Simulation summary

Formula	Symmetry	System	Functional	Calculated band gap [eV]
CaYPd4Si2P2	P4mm	1 + 1 superlattice	DFT (PBEsol)	0.00